First-principles data

With r²SCAN+rVV10, we obtain for MoO2Cl2 adsorbed on a full inhibitor layer of butylphosphonic acid (bound by BuPO3H2 + OH* → PC4H10O3* + H2O; 3.4 per nm²) on amorphous MoO3 with 4.1 OH per nm² (a model of molybdenum's native oxide) (1.46 nm² cell) (remark: not checked against measurements; one patch of a glass that a learned potential made) an adsorption energy for molecular (undissociated) adsorption, negative if favorable of -0.69 eV. With ωB97M-V/C-PCM//B3LYP-D4, we obtain for the reaction H₂O₂ + GeH₂(SiH₃)₂ → H₂O + GeH₂(SiH₃)(OSiH₃) in aqueous solution (undissociated molecules at 1 mol/L in pure water, no explicit solvent) (remark: checked against only a few measurements) a Gibbs free energy of reaction at 25 °C of -416.4 kJ mol⁻¹. Calculations on the reaction MoOF4 → MoF4* + O* on bare Co(0001) (0.84 nm² cell, gas at 10 Pa) with transition-state theory on r²SCAN+rVV10 (remark: this method missed its lab check on sticking probabilities; a higher saddle may lie on the way; a lower path may exist; a structure isn't fully relaxed; the adsorbed molecule has a nearly broken bond; the product can fall back, so it assumes a further step that takes 1 s; with estimated vibrations) yield a log10 of the net rate per site in s⁻¹ at 150 °C, ignoring competing reactions of -2.3, a log10 of the net rate per site in s⁻¹ at 250 °C, ignoring competing reactions of -1.8, a log10 of the net rate per site in s⁻¹ at 350 °C, ignoring competing reactions of -1.6 and a log10 of the net rate per site in s⁻¹ at 450 °C, ignoring competing reactions of -2.1. With r²SCAN+rVV10, we obtain for the fcc Rh(111) / one sheet of graphene / fcc Rh(111) junction (listed from the bottom up, matched at 13:16:13 surface cells, strained by up to 0.8%, each crystal's close-packed rows turned from the last one's by 14° then 14°, the two leads aligned, taking the sheet's zigzag rows) (remark: an idealized interface; a layer is distorted or partly rebuilt) an interlayer spacing (between the lower Rh and the graphene) of 2.45 Å and a shortest Rh-C distance (between the lower Rh and the graphene) of 2.08 Å.